Computed values

* tetragonal Si5Sn (No. 119): WC (remark: doubtful: the gap is so narrow that the bands may be inverted) electron band mass 0.28 mₑ
* monoclinic HfZnSiO5 (No. 15): PBEsol electron band mass 0.49 mₑ
* monoclinic ordered AlSI0.5Br0.5 (No. 8): PBEsol (remark: doubtful) electron band mass 0.59 mₑ
* trigonal Cd5MgS3Se3 (No. 156): r²SCAN electron band mass 0.15 mₑ
* tetragonal ZnBeSi2Sb4 (No. 82): PBEsol electron band mass 0.36 mₑ
* orthorhombic ordered Cs0.5Rb0.5LiZnO2 (No. 21): rMS-RPBEl electron band mass 0.34 mₑ
* cubic CuSrP (No. 216): r²SCAN electron band mass 0.11 mₑ
* monoclinic PbSnSr4O8 (No. 12): LDA electron band mass 0.50 mₑ
* tetragonal AuAgCs3Cl2Br3 (No. 107): r²SCAN electron band mass 0.44 mₑ
* monoclinic ordered AuTe0.5S1.5 (No. 9): r²SCAN electron band mass 0.89 mₑ
* ScGa5N6 (P3m1): TM electron band mass 0.19 mₑ
* trigonal CrInCaF6 (No. 149): LDA electron band mass 2.23 mₑ
* trigonal B3PAsSb (No. 156): HSE06 electron band mass 0.29 mₑ
* rhombohedral ZnLuPO (No. 166): AM05 electron band mass 0.33 mₑ
* trigonal AuLaMgP2 (No. 156): LDA electron band mass 0.41 mₑ
* trigonal Ti2HfSiC4 (No. 156): BEEF-vdW electron band mass 0.67 mₑ
* orthorhombic TaScN2O (No. 42): TASK electron band mass 0.79 mₑ
* cubic GaPtNb (No. 216): PBEsol electron band mass 0.11 mₑ
* trigonal YLi2NaP2 (No. 164): LDA (remark: doubtful: the gap is so narrow that the bands may be inverted) electron band mass 0.39 mₑ
* PbZn4SeTe4 (R3m): LDA electron band mass 0.69 mₑ
* trigonal InGeTe3 (No. 162): BEEF-vdW electron band mass 0.08 mₑ
* rhombohedral CdPb3S2Se2 (No. 160): r²SCAN (remark: doubtful) electron band mass 0.18 mₑ
* cubic Ba2PSbO6 (No. 225): GAM electron band mass 0.40 mₑ
* cubic GaNiTa (No. 216): MS-PBEl (remark: doubtful: the gap is so narrow that the bands may be inverted) electron band mass 0.23 mₑ